Computed values

RPBE on r2SCAN geometries run on cubic metallic rhodium (Fm-3m, cubic), vacancy-mediated Be diffusion, on Rh's site, paired with a vacancy of Rh (remark: the same calculation in r2SCAN missed its lab check on differences between solutes) finished: activation energy for diffusion including vacancy formation, thermal equilibrium vacancies = 2.80 eV, activation energy for diffusion with a frozen-in vacancy concentration = 1.05 eV
rev-vdW-DF2//r2SCAN+rVV10 run on bare In0.5Ga0.5As(110), etch step HBr(g) → Br (on 1 In) + H (on 1 As) (HBr splitting its H-Br bond, starting over In and As), 1.46 nm² cell (remark: not checked against measurements; the alloy is an ordered stand-in) finished: ΔE_ads prior to reaction (< 0 when bound) = -0.37 eV, reaction energy from separated reactants to product = -1.22 eV, lowest-energy-product ΔE for the same dissociation, from separated reactants, bonding may differ from the equation = -1.32 eV
vdW-DF2 run on C6H5NH2 on clean Ru(10-10), coverage 1.09 per nm², intact (remark: the same calculation in r2SCAN+rVV10 missed its lab check) finished: adsorption energy E_ads (negative = exothermic) = -1.33 eV
PBEsol (partly with r2SCAN force constants) + T-matrix run on rhombohedral IGZO (R3m, rhombohedral), substitutional P impurity at the O site (P_{O}), ordered model, (3 Ga + 1 Zn)-coordinated O site, charge +1, P relaxed off the site (remark: not checked against measurements; the defect's scattering is probably a little low; a charged defect's resonance can depend on the cell's size; the real, disordered material conducts heat much less well) finished: lowest frequency of resonant phonon scattering, identified from phase shifts, sharp or broad = 2.1 THz
r2SCAN+rVV10 run on β-Si3N4(0001) with NH2 at 6.0 × 10¹⁴ cm⁻² and NH at 6.0 × 10¹⁴ cm⁻², reaction N-H* + GeH4 → N-GeH3* + H2 (first ligand exchange), 1.50 nm² cell finished: pre-reaction HOMO level of the slab relative to E_vac = -4.24 eV, slab LUMO energy relative to vacuum before the reaction step = -0.54 eV, μ_z(TS) − μ_z(initial surface) per cell with z pointing out of the surface = -0.45 e Å
DFT-r2SCAN run on interstitial N2 molecule in a-InZnO with In:Zn = 1:3, mean over sites beside voids (remark: a learned potential made the glass; not checked against measurements; a lower hop is often missed; one hop doesn't show how mobile it is; the sites that gave a value needn't be typical) finished: lowest single-hop diffusion barrier for N2 (q = 0) = 1.42 eV
PBEsol on r2SCAN geometries run on cubic ruthenium monosilicide (Pm-3m, cubic), vacancy-mediated Y diffusion, on Si's site, paired with a vacancy of Si (remark: the same calculation in r2SCAN missed its lab check) finished: activation energy for diffusion with a frozen-in vacancy concentration = 2.56 eV
r2SCAN on HSE06 geometries run on gallium monoarsenide, Si-Zn pair (Si_{As}–Zn_{Ga}), charge -1, spin 1/2, about C3v symmetry, nucleus: As with 1 Zn at 2.43 Å and 3 Ga at 2.43 to 2.44 Å, 4.02 Å from the atom with the most spin, mean of 3 alike finished: ⁷⁵As NQCC = -52.2 MHz, N↑ − N↓ in the atom's Voronoi cell = 0.035 electrons